RPBE at r2SCAN's lattice run on 3C-SiC (F-43m), nitrogen in an interstitial position (N_i), 3C host, C1-symmetric defect of net charge -1 finished: bond length N-C (at the defect) = 1.430 Å
RPBE ΔSCF on r2SCAN+rVV10 geometries run on clean Ir(111), surface Ir atom (bonded to 9 Ir, and to Br and Ti of the adsorbate; 0.1 Å above the adsorbate-free surface's top heavy atom; one of 3 alike) beside intact adsorbed TiBr4, adsorbed at a surface density of 0.98 × 10¹⁴ per cm² (remark: its lab check passed, but had no case like this) finished: core-level Ir 4f7/2 binding energy (from the Fermi level, calibrated to one measured line) = 60.56 eV, core-level Ir 4f7/2 binding-energy shift (relative to the substrate's own line) = -0.25 eV
HISS run on •Si≡O3 defect near the SiO2/Si(110) interface, 4.3 Å into the amorphous SiO2 from interface 2, total charge 0, reaction: Si-H + HF → Si-F + H2 (remark: one path at one site in one model; the reactants have a lower arrangement; not checked against measurements) finished: forward barrier = 1.45 eV, reaction energy (final less initial state) = -1.34 eV
rev-vdW-DF2 run on reaction Ti(N(CH3)2)2Cl2* → Ti(CH3NCH2)(N(CH3)2)Cl2* + H* on Al-terminated Al3Ti(110) precovered with 2.9 CH3CH(CH2)CH3 per nm², periodic surface cell of 1.4 square nanometres (remark: this method missed its lab check on clean surfaces' barriers; the layer rearranges into a higher form than its reference, and a lower one may exist; the search may have missed a lower arrangement of the layer) finished: activation barrier from the adsorbed reactant = 1.56 eV, energy of the transition state relative to the gas-phase reactant = 0.46 eV, energy of the transition state less that on the clean surface, both relative to the gas = 1.03 eV
HSE06 run on polar orthorhombic (Pca21) Hf0.5Zr0.5O2 with La on 6.25% of the cation sites and H on 3.12% of the anion sites, stress-free, one quasi-random Hf15Zr15La2O62H2 cell finished: mean static permittivity (at fixed strain) = 23.0, static permittivity along the long axis a (at fixed strain) = 20.0, static permittivity along b (at fixed strain) = 24.4, static permittivity along the polar axis c (at fixed strain) = 24.7
rev-vdW-DF2 run on reaction Ru(CH2CHCHCH2)(PhEt)* → Ru(CH2CHCHCH)(PhEt)* + H* on Ru(0001) precovered with 1.3 PhEt per nm², 1.59 nm² cell, PhEt: ethylbenzene (remark: this method missed its lab check on clean surfaces' barriers; an adsorbate's ring lies on the surface, and has nearly left its metal) finished: activation barrier from the adsorbed reactant = 0.34 eV
r2SCAN+rVV10//rev-vdW-DF2 run on reaction Ru(acac)(CO)* → Ru(CO)* + acac* on Al/Ru-terminated RuAl(110), acac: acetylacetonate (remark: the same calculation in rev-vdW-DF2 missed its lab check; the saddle has no imaginary mode on a rigid slab; the slab's lower magnetic state isn't used) finished: activation barrier from the adsorbed reactant = 0.87 eV
HSE06 on r2SCAN geometries run on amorphous In-Ga-Zn-O (In:Ga:Zn = 3:2:1), In atom (bonded to 6 O; 2.71 Å from the defect) at interstitial H (charge +1; as a hydroxyl; nearest metals Ga at 2.5 Å, In at 2.7 Å, Zn at 2.8 Å, Ga at 3.1 Å and In at 3.1 Å) (remark: such values missed their lab check, which had only other elements; a learned potential made the glass; includes a lasting rearrangement of the glass) finished: quadrupole coupling C_Q of ¹¹⁵In = -211 MHz
r2SCAN run on InP (F-43m), Bi on P's site at the P core of the 90° Shockley partial, Burgers vector 1/6⟨112⟩, line along ⟨110⟩, glide plane (111), core structure: glide set, with the double-period reconstruction, one defect per 16.7 Å of line finished: distance from Bi to its nearest atom (in the bulk, charge 0) = 2.80 Å, Löwdin charge of Bi (in the bulk, charge 0) = -0.04 e, relaxation volume (in the bulk, charge 0) = 20.3 Å³
r2SCAN on HSE06 geometries run on m-HfO2, defect pair of nitrogen on the oxygen site and niobium on the hafnium site (N_O–Nb_Hf), charge -1, spin 1/2, on the O site with 4 Hf at a mean 2.20 Å, about C1 symmetry, nucleus: O with 2 Hf at 2.01 to 2.14 Å and 1 Nb at 2.05 Å, 2.05 Å from the atom with the most spin (remark: in a test radical the isotropic part was over 25% off the all-electron value) finished: isotropic ¹⁷O hyperfine coupling a = -1.07 MHz, axial ¹⁷O hyperfine coupling b (A∥ = a + 2b) = -3.88 MHz
ωB97M-V//r2SCAN+rVV10 run on α-AlF3(01-12) at its fivefold-coordinated site, ligand transfer F* + BCl3 → Cl* + BFCl2, which hands Cl to a top Al atom (originally bonded to 5 F; already with 1 Cl in place of as many F), in-plane supercell area: 1.92 nm2 (remark: not checked against measurements) finished: energy of the most strongly bound state found (relative to the separated reactants) = -1.47 eV
PBE0-D3(BJ)//ωB97X-D3(BJ) run on homogeneous gas-phase silylation step CuI + SiH2Cl2 → Cu(SiHCl2) + HI (remark: not checked against measurements) finished: reaction enthalpy at 298 K = 94.3 kJ/mol
HSE06-D3//r2SCAN+rVV10 run on InMe3 adsorbed on bare GaP(110), coverage 0.80 per nm², intact (remark: the same calculation in r2SCAN+rVV10 missed its lab check; partly dissociated, with a bond stretched by over 18%; at best metastable, as a reacted form is lower in r2SCAN+rVV10) finished: adsorption energy (negative if bound) = -1.77 eV
HISS run on a Si dangling bond (backed by two Si and one O) with added NH2 near the interface of SiO2 on Si0.75Ge0.25(001) strained to Si, 0.8 Å into the Si0.75Ge0.25 from interface 2 (remark: one site in one model; the site was built around H, so may be tight; a lower structure may be missing; its depth differs with its charge; not checked against measurements) finished: passivation reaction energy (negative if exothermic) exchanging atoms with N2 molecules and H2 molecules (Fermi level at mid-gap of Si0.75Ge0.25) = -1.74 eV, passivation reaction energy (negative if exothermic) from NH3, releasing 1/2 H2 (Fermi level at mid-gap of Si0.75Ge0.25) = -0.52 eV
PBEsol ΔSCF on r2SCAN+rVV10 geometries run on hydroxylated α-Al2O3(0001) (15.3 bridging OH/nm²), Ni atom (in C3NiO3; bonded to 3 C, and to O of the surface) of the adsorbed product of the step Ni(CO)4 → Ni(CO)3* + CO, adsorbed at a surface density of 0.73 × 10¹⁴ per cm² (remark: not checked against measurements; the product may have lower forms; less sure for a transition metal in a compound) finished: core-level Ni 2p3/2 binding-energy shift (relative to Ni bonded to 4 C in gaseous Ni(CO)4) = -2.55 eV
RPBE//r2SCAN+rVV10 run on otherwise clean silicon (001) surface with (2×1) terraces separated by rebonded SB steps, reaction BH2* → BH* + H* (decomposition of an adsorbed fragment; the group's H moves to a surface Si atom that is three or more bonds from its site, and its B atom bonds to a surface Si atom that is two bonds from its site) at two neighbouring rebonded atoms at a step's foot (Si-BH2 and Si-H), 4.73 nm² simulation cell (remark: r2SCAN+rVV10 missed its lab check on barriers; a bare dimer is flat rather than buckled in some state; a spin crossing wasn't calculated; its electronic state is in doubt; the steps were kept buckled, though a level form with spins is lower in some methods; the surface rearranged as it relaxed) finished: activation barrier = 2.27 eV, reverse barrier = 2.53 eV
RPBE at r2SCAN's lattice run on rhombohedral LaAlO3 (R-3c), defect pair of nitrogen on the oxygen site and nitrogen on the oxygen site (N_O–N_O), charge +4, C1 symmetry, local vibrational mode: the only one, mainly a stretch of N-N (remark: its lab check passed, but had no case like this; the structure may be metastable in r2SCAN) finished: harmonic wavenumber = 2147 cm-1
rev-vdW-DF2//r2SCAN+rVV10 run on MoO2Cl2 on F/H-terminated GaN(10-10) (one F atop every surface Ga, one H atop every surface N), molecularly adsorbed at 1.01 per nm² (remark: not checked against measurements; at best metastable, as a reacted form is lower in r2SCAN+rVV10) finished: adsorption energy (negative if bound) = -0.77 eV
PBEsol on HSE06 geometries run on zinc-blende GaAs (F-43m), interstitial Ta, charge +1, spin 1, about C3v symmetry, nucleus: Ta with 4 Ga at 2.52 to 2.70 Å and 6 As at 2.83 to 2.89 Å, part of the defect and with the most spin finished: net spin on the atom (in its Voronoi cell) = 1.063 electrons
HISS run on ZnSe, titanium on the zinc site (Ti_Zn), N↑ − N↓ equivalent to 1 μB at q = +1 and 2 μB at q = 0 (remark: such values missed their lab check) finished: relaxation energy (charge +1, from the geometry of charge 0) = 0.36 eV, Huang Rhys factor (charge +1, from the geometry of charge 0) = 16, effective phonon energy (charge +1, along the +1/0 configuration coordinate) = 22 meV, relaxation energy (charge 0, from the geometry of charge +1) = 0.37 eV, Huang Rhys factor (charge 0, from the geometry of charge +1) = 16, effective phonon energy (charge 0, along the +1/0 configuration coordinate) = 22 meV
RPBE ΔSCF on r2SCAN+rVV10 geometries run on Mo(110)-(2×1)-O (θ = 1/2, 3-fold hollow sites), surface Mo atom (bonded to 2 O and 10 Mo, and to C of the adsorbate; 1.1 Å below the adsorbate-free surface's top heavy atom) beside intact adsorbed CF2, adsorbed at a surface density of 0.89 × 10¹⁴ per cm² (remark: its lab check passed, but had no case like this) finished: core-level Mo 3d5/2 binding energy (from the Fermi level, calibrated to one measured line) = 228.06 eV, core-level Mo 3d5/2 binding-energy shift (relative to the substrate's own line) = 0.16 eV
HSE06 run on oxygen interstitial close to the amorphous HfO2/amorphous InGaZnO4 interface, 0.0 Å into the amorphous HfO2 from interface 1, bonded to 2 O at charge +2, bonded to 1 Ga + 1 Hf + 1 Zn at charge -2, Fermi level at the VBM of amorphous InGaZnO4, against O2 molecules (remark: one site in one model; its depth differs with its charge; not checked against measurements) finished: formation energy (charge +2) = -1.44 eV
optB88-vdW//rev-vdW-DF2 run on transfer of one hydrogen atom from Si2H6* to the surface, leaving SiH3SiH2*, on Cl-modified CoSi(100) (Co/Si-terminated, 8.5 preadsorbed Cl/nm²), periodic surface cell of 1.17 square nanometres (remark: the same calculation in rev-vdW-DF2 missed its lab check on clean surfaces' barriers; the layer rearranges into a higher form than its reference, and a lower one may exist) finished: energy of the transition state relative to the gas-phase reactant = 1.22 eV
LAK with a full core hole on r2SCAN geometries run on non-crystalline In-Zn oxide of metal composition In:Zn = 1:2, O atom (neighbours Zn at 1.92 Å (which has 4 O), Zn at 1.94 Å (3 O), Zn at 2.05 Å (4 O), In at 2.14 Å (6 O); 2.52 Å from the defect) at an O vacancy (charge 0; the missing O was bonded to 2 In and 2 Zn; nearest metals Zn at 1.7 Å, In at 1.8 Å, In at 2.1 Å, Zn at 2.9 Å and Zn at 3.5 Å), broadening = 1 eV, energy calibrated to expt. ZnO peak (remark: such values missed their lab check; a learned potential made the glass; it may ionize in a larger cell) finished: onset of the O K-edge absorption (where the cross-section reaches 0.25 Mb) = 531.86 eV, centroid of the O K-edge absorption (over 528 to 548 eV) = 538.77 eV, peak energy of the O K-edge absorption (1st of 4 peaks) = 533.9 eV, peak energy of the O K-edge absorption (2nd of 4 peaks) = 537.0 eV, peak energy of the O K-edge absorption (3rd of 4 peaks) = 539.2 eV, peak energy of the O K-edge absorption (4th of 4 peaks) = 546.3 eV
PBEsol run on Ba/Nb co-doped orthorhombic Pbcn HfO2 with 6.25% Ba and 12.5% Nb on the cation sites, zero pressure, one Hf26Nb4Ba2O64 SQS (remark: not checked against measurements) finished: energy relative to the polar Pca21 phase = -7.2 meV per formula unit
PBE0-D3(BJ)//ωB97X-D3(BJ) run on gas-phase dissociative ionization e⁻ + W(CO)5(SMe2) → W(CO)4(SMe2)⁺ + CO + 2 e⁻ (remark: not checked against measurements) finished: thermochemical threshold energy at 0 K = 9.15 eV
r2SCAN+rVV10 run on vacancy on a Mo site near the interface of amorphous SiO2 on monolayer MoS2, interface 2, 3.1 Å into the single-layer MoS2, bonded to 6 S (remark: one site in one model; the carrier is trapped on other atoms nearby; the same calculation in HSE06 missed its lab check) finished: effective correlation energy U (charge -2) = 1.06 eV
r2SCAN on HSE06 geometries run on anatase TiO2 (I41/amd), Cr on Ti's site, charge -1, spin 3/2, about D2d symmetry, nucleus: Ti with 6 O at 1.90 to 2.01 Å, 3.01 Å from the atom with the most spin, mean of 4 alike (remark: not checked against measurements) finished: quadrupole coupling eQVzz/h of ⁴⁷Ti = -6.55 MHz
RPBE run on a single Co adatom at a close-packed step of Au(100) (remark: the same calculation in r2SCAN+rVV10 missed its lab check on barriers) finished: hopping barrier on the upper terrace = 0.836 eV, hopping barrier along the step's foot = 0.521 eV, barrier for descending the step by a hop, from its upper edge = 0.944 eV, Ehrlich-Schwoebel barrier by a hop (descent saddle less terrace saddle) = 0.105 eV, barrier for descending the step by exchange, from its upper edge = 0.152 eV, Ehrlich-Schwoebel barrier by exchange (descent saddle less terrace saddle) = -0.687 eV
r2SCAN run on tetragonal Hf0.5Zr0.5O2 in P42/nmc with non-compensating O vacancies at 3.12% of the O sites, in-plane lattice fixed to the polar phase's (111) plane at 0% biaxial strain, most stable orientation of this phase, one Hf16Zr16O62 special quasirandom structure (remark: the same calculation in r2SCAN+rVV10 missed its lab check) finished: energy relative to the polar Pca21 film = 46.2 meV per formula unit
HSE06 on r2SCAN geometries run on non-crystalline Ga-Zn oxide of metal composition Ga:Zn = 1:2, O atom (bonded to 2 Ga and 2 Zn at 1.89 to 2.06 Å), no defects, quench #3 (remark: such values missed their lab check; a learned potential made the glass) finished: quadrupole coupling C_Q of ¹⁷O = -1.58 MHz
r2SCAN+rVV10 run on one Cs atom on a free-standing 1H-MoSe2 monolayer with an Se tetravacancy, two adjacent sites vacant in both the top and bottom faces, adsorbed state, 77-atom supercell of the sheet finished: highest filled level relative to the vacuum (on the atom's side) = -4.30 eV, lowest empty level relative to the vacuum (on the atom's side) = -3.83 eV